We ran HSE06 hybrid DFT on SrTa2O6 (space group P4/mmm) and found that its calculated E_g^dir is 4.182 eV. In experiments on SrTa2O6 (orthorhombic, Pnma), the band gap is 4.4 eV.
When CuInTe2 (copper indium telluride) (space group I-42d, no. 122) is calculated with r2SCAN+SOC, the calculated E_g^dir is 0.244 eV. In the lab, it shows a band gap of 0.96 eV (chalcopyrite, 300 K).
When Li5LaF8 (space group I-4m2, no. 119) is calculated with r2SCAN meta-GGA, the calculated E_g^dir is 7.709 eV.
We ran evGW0@PBEsol on TlInCd2F4Cl2 (space group I4mm) and found that its calculated E_g^dir is 4.497 eV.